Simulation summary

| crystal | space group | case | functional | remark | result |
|---|---|---|---|---|---|
| SrAg$_{8}$Al$_{4}$ | I4/mmm | (100) facet | r2SCAN meta-GGA | on the SrAg4 side of (100), next to Ag | r²SCAN barrier height ΔE‡ for dissociating adsorbed H$_{2}$ 0.34 eV; DFT-r2SCAN reaction barrier for H$_{2}$ dissociation starting from the free molecule and clean surface 0.268 eV; transition-state energy E$_{TS}$ for dissociative adsorption of H$_{2}$ (r²SCAN) 0.27 eV |
| Ti$_{3}$InO | Pm$\bar{3}$m | (100) facet | r2SCAN meta-GGA | on the Ti2O side of (100), next to Ti | r²SCAN barrier height ΔE‡ for dissociating adsorbed H$_{2}$ 0.23 eV; transition-state energy E$_{TS}$ for dissociative adsorption of H$_{2}$ (r²SCAN) -0.25 eV; final-state energy for H$_{2}$ dissociation onto adjacent sites (r2SCAN) -1.86 eV |
| ThMn2Si2 | I4/mmm | (001) surface | r2SCAN meta-GGA | on the Th side of (001), nearest to Si and Th | r²SCAN barrier height ΔE‡ for dissociating adsorbed H$_{2}$ 0.17 eV; DFT-r2SCAN reaction barrier for H$_{2}$ dissociation starting from the free molecule and clean surface 0.077 eV; transition-state energy E$_{TS}$ for dissociative adsorption of H$_{2}$ (r²SCAN) 0.08 eV |
| Y$_{5}$Mo$_{2}$O$_{12}$ | C2/m | (11$\bar{2}$) facet | r2SCAN meta-GGA | on (11−2), next to O and Y | r²SCAN barrier height ΔE‡ for dissociating adsorbed H$_{2}$ 0.57 eV; DFT-r2SCAN reaction barrier for H$_{2}$ dissociation starting from the free molecule and clean surface 0.43 eV; final-state energy for H$_{2}$ dissociation onto adjacent sites (r2SCAN) 0.31 eV; transition-state energy E$_{TS}$ for dissociative adsorption of H$_{2}$ (r²SCAN) 0.43 eV |
| Ag$_{2}$CdSiTeS$_{3}$ | Cm | (010) facet | r2SCAN meta-GGA | on (010), next to Cd and S | r²SCAN barrier height ΔE‡ for dissociating adsorbed H$_{2}$ 0.85 eV; DFT-r2SCAN reaction barrier for H$_{2}$ dissociation starting from the free molecule and clean surface 0.775 eV |
| Zr$_{3}$Si | P4$_{2}$/n | (110) facet | r2SCAN meta-GGA | on the second side of (110), next to Zr | r²SCAN barrier height ΔE‡ for dissociating adsorbed H$_{2}$ 0.04 eV; final-state energy for H$_{2}$ dissociation onto adjacent sites (r2SCAN) -2.11 eV; transition-state energy E$_{TS}$ for dissociative adsorption of H$_{2}$ (r²SCAN) -0.35 eV |
| Sc$_{3}$ZrN$_{3}$ | I$\bar{4}$3m | (100) facet | r2SCAN meta-GGA | on (100), next to Zr | r²SCAN barrier height ΔE‡ for dissociating adsorbed H$_{2}$ 0.06 eV; transition-state energy E$_{TS}$ for dissociative adsorption of H$_{2}$ (r²SCAN) -0.05 eV |
| ErBiO$_{3}$ | R3c | (11$\bar{2}$0) facet | r2SCAN meta-GGA | on (11−20), nearest to Er and O | r²SCAN barrier height ΔE‡ for dissociating adsorbed H$_{2}$ 0.17 eV; transition-state energy E$_{TS}$ for dissociative adsorption of H$_{2}$ (r²SCAN) -0.04 eV |
| ErCoGe$_{2}$ | Cmcm | (131) facet | r2SCAN meta-GGA | on (131), next to Co | r²SCAN barrier height ΔE‡ for dissociating adsorbed H$_{2}$ 0.08 eV; transition-state energy E$_{TS}$ for dissociative adsorption of H$_{2}$ (r²SCAN) -0.61 eV |
| Zn3SeS2 | Cc | (010) surface | r2SCAN meta-GGA | on (010), next to Se and Zn | r²SCAN barrier height ΔE‡ for dissociating adsorbed H$_{2}$ 1.18 eV; DFT-r2SCAN reaction barrier for H$_{2}$ dissociation starting from the free molecule and clean surface 1.123 eV; final-state energy for H$_{2}$ dissociation onto adjacent sites (r2SCAN) 1.02 eV; transition-state energy E$_{TS}$ for dissociative adsorption of H$_{2}$ (r²SCAN) 1.12 eV |
| Ba$_{2}$NbVO$_{6}$ | I4/mmm | (110) facet | r2SCAN meta-GGA | on the BaO side of (110), next to Ba and O | r²SCAN barrier height ΔE‡ for dissociating adsorbed H$_{2}$ 0.30 eV; DFT-r2SCAN reaction barrier for H$_{2}$ dissociation starting from the free molecule and clean surface 0.044 eV; final-state energy for H$_{2}$ dissociation onto adjacent sites (r2SCAN) -0.01 eV; transition-state energy E$_{TS}$ for dissociative adsorption of H$_{2}$ (r²SCAN) 0.04 eV |
| Ba3Cd2Sn3 | Cmcm | (010) surface | r2SCAN meta-GGA | on (010), next to Ba and Sn | r²SCAN barrier height ΔE‡ for dissociating adsorbed H$_{2}$ 0.53 eV; DFT-r2SCAN reaction barrier for H$_{2}$ dissociation starting from the free molecule and clean surface 0.453 eV; final-state energy for H$_{2}$ dissociation onto adjacent sites (r2SCAN) 0.22 eV; transition-state energy E$_{TS}$ for dissociative adsorption of H$_{2}$ (r²SCAN) 0.45 eV |
| scheelite zirconium germanate | - | (001) facet | r2SCAN meta-GGA | on (001), next to O and Zr | r²SCAN barrier height ΔE‡ for dissociating adsorbed H$_{2}$ 0.94 eV; DFT-r2SCAN reaction barrier for H$_{2}$ dissociation starting from the free molecule and clean surface 0.853 eV; final-state energy for H$_{2}$ dissociation onto adjacent sites (r2SCAN) 0.81 eV; transition-state energy E$_{TS}$ for dissociative adsorption of H$_{2}$ (r²SCAN) 0.85 eV |
| Gd$_{2}$MnAl$_{4}$Si$_{2}$ | I4/mmm | (001) facet | r2SCAN meta-GGA | on (001), next to Gd and Si | r²SCAN barrier height ΔE‡ for dissociating adsorbed H$_{2}$ 0.86 eV; DFT-r2SCAN reaction barrier for H$_{2}$ dissociation starting from the free molecule and clean surface 0.767 eV; final-state energy for H$_{2}$ dissociation onto adjacent sites (r2SCAN) 0.31 eV; transition-state energy E$_{TS}$ for dissociative adsorption of H$_{2}$ (r²SCAN) 0.77 eV |
| NiCu$_{6}$ | R$\bar{3}$m | (10$\bar{1}$7) facet | r2SCAN meta-GGA | on (10−17), next to Ni | r²SCAN barrier height ΔE‡ for dissociating adsorbed H$_{2}$ 0.07 eV; transition-state energy E$_{TS}$ for dissociative adsorption of H$_{2}$ (r²SCAN) -0.49 eV |
| Ba$_{2}$SiTe$_{4}$ | P2$_{1}$/m | (10$\bar{1}$) facet | r2SCAN meta-GGA | on (10−1), next to Ba and Te | r²SCAN barrier height ΔE‡ for dissociating adsorbed H$_{2}$ 2.66 eV; DFT-r2SCAN reaction barrier for H$_{2}$ dissociation starting from the free molecule and clean surface 2.589 eV; final-state energy for H$_{2}$ dissociation onto adjacent sites (r2SCAN) 2.07 eV; transition-state energy E$_{TS}$ for dissociative adsorption of H$_{2}$ (r²SCAN) 2.59 eV |